Calculated properties

We ran DFT (PBEsol) on CdMgO<sub>3</sub>Zn in P3m1 (15 GPa) (remark: without LO-TO splitting) and found that its ω<sub>max</sub>(Γ) is 695 1/cm.